| crystal | symmetry | case | method | DOS near E$_{F}$ (about ±0.2 eV) [states/eV per atom] | DOS spin polarization near E$_{F}$ [%] | largest local magnetic moment (spin contribution) [Bohr magnetons] |
|---|---|---|---|---|---|---|
| Ir$_{2}$EuSi$_{2}$ | I4/mmm, no. 139 | (100) slab, 6.1 Å thin film | PBEsol | 1.138 | 60.95 | 6.786 |